First-principles data

At the rev-vdW-DF2 level, the reaction Al(N(CH3)2)2(iPr-amd)* → Al(N(CH3)2)2* + iPr-amd* on Al-terminated NiAl(100) (iPr-amd: N,N'-diisopropylacetamidinate) (remark: this method missed its lab check) shows an energy barrier for the surface reaction from the adsorbed initial state of 0.72 eV and an apparent activation barrier, referenced to the gas-phase reactant of -2.28 eV. According to rev-vdW-DF2, HCOOH* → CHOH* + O* on Rh(211) precovered with 5.6 Cl/nm² (surface cell area 1.07 nm²) (remark: this method missed its lab check on clean surfaces' barriers; the barrier may be too high, as the path starts above the reactants' lowest state) has an energy barrier for the surface reaction from the adsorbed initial state of 1.60 eV, an E_a,rev (from separately adsorbed products) of 0.86 eV, an apparent activation barrier, referenced to the gas-phase reactant of 1.03 eV and a transition-state destabilisation relative to the clean surface, both energies referenced to the gas (positive = less stable) of 1.13 eV. According to r²SCAN+rVV10//rev-vdW-DF2, the decomposition of surface-bound N₂O to surface-bound N₂ and O on Mo(110) with 2.7 coadsorbed CH₂CHCH₂ per nm² (surface cell area 1.12 nm²) (remark: the same calculation in rev-vdW-DF2 missed its lab check on clean surfaces' barriers; an adsorbed state may be short-lived; it may split as it lands) has an energy barrier for the surface reaction from the adsorbed initial state of 0.01 eV. At the r²SCAN+rVV10//rev-vdW-DF2 level, the reaction Ti(N(CH3)2)CpN* → Ti(N(CH3)2)(Cp)* + N* on N/Ti-terminated TiN(100) (remark: the same calculation in rev-vdW-DF2 missed its lab check) shows an energy barrier for the surface reaction from the adsorbed initial state of 2.94 eV. According to rev-vdW-DF2, the reaction Cu(Cp)* → Cu* + (Cp)* on Al/Cu-terminated η2-CuAl(001) (axes b < c < a) (remark: this method missed its lab check) has an energy barrier for the surface reaction from the adsorbed initial state of 0.45 eV. At the r²SCAN+rVV10//rev-vdW-DF2 level, the reaction SiH3CH3* → CH3* + SiH3* on Ru/Si-terminated CsCl-type RuSi(110) precovered with 3.1 PF3 per nm² (surface cell area 0.97 nm²) (remark: the same calculation in rev-vdW-DF2 missed its lab check on clean surfaces' barriers; it may split as it lands; the surface itself rearranges) shows an energy barrier for the surface reaction from the adsorbed initial state of 1.18 eV. According to RPBE//rev-vdW-DF2, the decomposition of surface-bound HCHO to surface-bound HCO and H on Ru(0001) with 2.9 coadsorbed CH₂CHCH₂ per nm² (surface cell area 1.02 nm²) has an energy barrier for the surface reaction from the adsorbed initial state of 0.18 eV and a transition-state destabilisation relative to the clean surface, both energies referenced to the gas (positive = less stable) of 0.21 eV. According to rev-vdW-DF2, the decomposition of surface-bound H₂O₂ to surface-bound OOH and H on Ir(111) with 2.9 coadsorbed PF₃ per nm² (surface cell area 1.03 nm²) (remark: this method missed its lab check on clean surfaces' barriers; a reactant or product has no intact minimum; further bonds break past the saddle) has an energy barrier for the surface reaction from the adsorbed initial state of 0.63 eV and a transition-state destabilisation relative to the clean surface, both energies referenced to the gas (positive = less stable) of 0.05 eV. At the optB88-vdW//rev-vdW-DF2 level, the surface step SiH₃N(CH₃)₂* → N(CH₃)₂* + SiH₃* on Si-terminated tetragonal MoSi₂(112) with a preadsorbed Br coverage of 6.5 nm⁻² (surface cell area 1.24 nm²) (remark: the same calculation in rev-vdW-DF2 missed its lab check on clean surfaces' barriers; the surface itself rearranges; the layer rearranges into a higher form than its reference, and a lower one may exist; the layer has a lower arrangement that the search missed; the barrier may be too high, as the path starts above the reactants' lowest state) shows an energy barrier for the surface reaction from the adsorbed initial state of 1.81 eV. According to RPBE//rev-vdW-DF2, SiH₂Cl₂(ads) → SiHCl₂(ads) + H(ads) on Si-terminated PtSi(011), axes b < a < c, at an Pt precoverage of 17.7 nm⁻² (surface cell area 1.58 nm²) (remark: an adsorbed state may be short-lived; it may split as it lands; the reactant is unbound in this method, so this means little) has an energy barrier for the surface reaction from the adsorbed initial state of 0.04 eV. According to r²SCAN+rVV10//rev-vdW-DF2, cleavage of Si₃H₈* into SiH₃SiH₂SiH₂* + H* on a CoSi₂(111) slab terminated by Si and pre-covered by 1.8 PF₃ per nm² (surface cell area 1.12 nm²) (remark: the same calculation in rev-vdW-DF2 missed its lab check on clean surfaces' barriers) has an energy barrier for the surface reaction from the adsorbed initial state of 0.40 eV, an E_a,rev (from separately adsorbed products) of 1.64 eV and an apparent activation barrier, referenced to the gas-phase reactant of -0.18 eV. According to RPBE//rev-vdW-DF2, SiBr₂Cl* → SiBrCl* + Br* on the Si/Ti-terminated C54-TiSi₂(131) surface (lattice parameters a < b < c) (remark: the saddle is mainly another motion than the bond's breaking; further bonds break past the saddle) has an energy barrier for the surface reaction from the adsorbed initial state of 0.42 eV. At the r²SCAN+rVV10//rev-vdW-DF2 level, the decomposition of chemisorbed or physisorbed AlH₂Cl to surface-bound AlHCl and H on Al/Ru-terminated RuAl(110) (remark: the same calculation in rev-vdW-DF2 missed its lab check; the slab's lower magnetic state isn't used) shows an energy barrier for the surface reaction from the adsorbed initial state of 0.03 eV and an apparent activation barrier, referenced to the gas-phase reactant of -4.32 eV. According to rev-vdW-DF2, the elementary step SiH₂I₂* → SiHI₂* + H* on the Ni/Si-terminated NiSi(111) surface precovered by 1.3 iPr-amd nm⁻² (1.54 nm² cell, iPr-amd: N,N'-diisopropylacetamidinate) (remark: this method missed its lab check on clean surfaces' barriers; an adsorbed state may be short-lived) has an energy barrier for the surface reaction from the adsorbed initial state of 0.12 eV. According to r²SCAN+rVV10//rev-vdW-DF2, H atom transfer from adsorbed CHCC to the Si-terminated Mo₅Si₃(110) surface, leaving CCC* (remark: the same calculation in rev-vdW-DF2 missed its lab check) has an energy barrier for the surface reaction from the adsorbed initial state of 1.05 eV. According to optB88-vdW//rev-vdW-DF2, the reaction WOCl4* → WOCl3* + Cl* on Si-terminated tetragonal WSi2(112) precovered with 6.4 Cl per nm² (1.24 nm² cell) (remark: the same calculation in rev-vdW-DF2 missed its lab check on clean surfaces' barriers; the surface itself rearranges; the layer has a lower arrangement that the search missed; may include a further rebuilding of the surface; only an estimate, as no saddle converged) has an energy barrier for the surface reaction from the adsorbed initial state of 0.71 eV. According to optB88-vdW//rev-vdW-DF2, AlClI₃* → AlI₃* + Cl* over the clean Al-terminated D023-ZrAl₃(110) surface (remark: the same calculation in rev-vdW-DF2 missed its lab check; an earlier saddle may be higher) has an energy barrier for the surface reaction from the adsorbed initial state of 0.69 eV. According to r²SCAN+rVV10//rev-vdW-DF2, the reaction CCHCH2CHCCHCO* → CHCCHCH2CHC* + CO* on Pt(111) (remark: the same calculation in rev-vdW-DF2 missed its lab check) has an energy barrier for the surface reaction from the adsorbed initial state of 1.13 eV. According to rev-vdW-DF2, the Hf(NH₂)(HF)F₃* fragmentation step giving Hf(NH₂)F₃* + HF* on a HfN(100) slab with an Hf/N mixed termination (remark: this method missed its lab check; freeing the products takes more than this barrier; a reactant or product has no intact minimum) has an energy barrier for the surface reaction from the adsorbed initial state of 0.26 eV. According to r²SCAN+rVV10//rev-vdW-DF2, the reaction CH₃CCH₂* → CH₃C* + CH₂* on Al/Cu-terminated θ-CuAl₂(101) (remark: the same calculation in rev-vdW-DF2 missed its lab check) has an energy barrier for the surface reaction from the adsorbed initial state of 1.55 eV. At the r²SCAN+rVV10//rev-vdW-DF2 level, the reaction TiCp2* → Ti(cyclo[CCHCHCHCH])(Cp)* + H* on Si/Ti-terminated Ti5Si3(0001) (remark: the same calculation in rev-vdW-DF2 missed its lab check; run without spin, with rev-vdW-DF2's change with spin added; the program warned about an electronic state) shows an energy barrier for the surface reaction from the adsorbed initial state of 0.68 eV. At the RPBE//rev-vdW-DF2 level, RhF₆* → RhF₅* + F* on Si-terminated RhSi(011) (MnP type, b < a < c) with 7.6 I nm⁻² preadsorbed (surface cell area 1.58 nm²) (remark: the layer rearranges into a higher form than its reference, and a lower one may exist) shows an energy barrier for the surface reaction from the adsorbed initial state of 0.14 eV and a transition-state destabilisation relative to the clean surface, both energies referenced to the gas (positive = less stable) of 2.83 eV. According to r²SCAN+rVV10//rev-vdW-DF2, the reaction SiO* → O* + Si* on Si-terminated Mo3Si(110) precovered with 17.7 Si per nm² (surface cell area 1.35 nm²) (remark: the same calculation in rev-vdW-DF2 missed its lab check on clean surfaces' barriers; the surface itself rearranges; the barrier may be too high, as the path starts above the reactants' lowest state; the search may have missed a lower arrangement of the layer) has an energy barrier for the surface reaction from the adsorbed initial state of 0.97 eV and an E_a,rev (from separately adsorbed products) of 1.28 eV. At the rev-vdW-DF2 level, the elementary step ScI₃* → ScI₂* + I* on Al₃Sc(111) (Al/Sc termination, CH₃CH(CH₂)CH₃ precoverage 3.4 nm⁻²) (surface cell area 1.16 nm²) (remark: this method missed its lab check on clean surfaces' barriers; the layer rearranges into a higher form than its reference, and a lower one may exist; the barrier may be too high, as the path starts above the reactants' lowest state; the saddle has no imaginary mode on a rigid slab) shows an energy barrier for the surface reaction from the adsorbed initial state of 0.36 eV. At the r²SCAN+rVV10//rev-vdW-DF2 level, the dissociation of adsorbed SiHCH₃ to adsorbed SiCH₃ and H on Sc/Si-terminated ScSi(010) (unit cell with c < a < b) (remark: the same calculation in rev-vdW-DF2 missed its lab check) shows an energy barrier for the surface reaction from the adsorbed initial state of 0.49 eV. According to optB88-vdW//rev-vdW-DF2, the elementary step CH₂CHCH₂* → CH₂CHCH* + H* on RhAl(110) (Al/Rh termination, AlCl precoverage 5.9 nm⁻²) (surface cell area 1.01 nm²) (remark: the same calculation in rev-vdW-DF2 missed its lab check on clean surfaces' barriers; an adsorbed state may be short-lived; a lower path, on which other bonds change too, may exist; only an estimate, as no saddle converged) has an energy barrier for the surface reaction from the adsorbed initial state of 1.64 eV and an E_a,rev (from separately adsorbed products) of 0.47 eV. According to rev-vdW-DF2, SiClI₂* dissociation to SiI₂* + Cl* over Si-terminated HfSi(210) (lattice constants b < c < a) (remark: this method missed its lab check; only an estimate, as no saddle converged) has an energy barrier for the surface reaction from the adsorbed initial state of 0.19 eV. According to rev-vdW-DF2, the reaction TaCp2(NH)* → TaCp2N* + H* on N-terminated ε-TaN(10-11) (remark: this method missed its lab check) has an energy barrier for the surface reaction from the adsorbed initial state of 1.44 eV. According to optB88-vdW//rev-vdW-DF2, the reaction IrF6* → IrF5* + F* on Si-terminated IrSi(011) (axes b < a < c) precovered with 7.6 CH3 per nm² (surface cell area 1.57 nm²) (remark: the same calculation in rev-vdW-DF2 missed its lab check on clean surfaces' barriers; the layer rearranges into a higher form than its reference, and a lower one may exist) has an energy barrier for the surface reaction from the adsorbed initial state of 0.21 eV. At the r²SCAN+rVV10//rev-vdW-DF2 level, the reaction SiH3N(CH3)2* → N(CH3)2* + SiH3* on Si-terminated NiSi2(111) precovered with 3.5 N(CH3)2 per nm² (1.15 nm² cell) (remark: the same calculation in rev-vdW-DF2 missed its lab check on clean surfaces' barriers; the layer rearranges into a higher form than its reference, and a lower one may exist) shows an energy barrier for the surface reaction from the adsorbed initial state of 1.37 eV and an apparent activation barrier, referenced to the gas-phase reactant of 0.88 eV. At the optB88-vdW//rev-vdW-DF2 level, the reaction TaF5* → TaF4* + F* on Al-terminated Al3Ta(110) precovered with 17.2 H per nm² (1.4 nm² cell) (remark: the same calculation in rev-vdW-DF2 missed its lab check on clean surfaces' barriers; the surface itself rearranges; the search may have missed a lower arrangement of the layer; may include a further rebuilding of the surface) shows an energy barrier for the surface reaction from the adsorbed initial state of 0.61 eV. According to optB88-vdW//rev-vdW-DF2, the reaction Co(iPr-amd)2* → Co(CH3CH(CH3)NC(CH3)NC(CH3)CH3)(iPr-amd)* + H* on Co/Si-terminated CoSi(100) precovered with 0.6 iPr-amd per nm² (1.56 nm² cell, iPr-amd: N,N'-diisopropylacetamidinate) (remark: the same calculation in rev-vdW-DF2 missed its lab check on clean surfaces' barriers; an adsorbed state may be short-lived; DFT didn't follow the whole path) has an energy barrier for the surface reaction from the adsorbed initial state of 1.58 eV.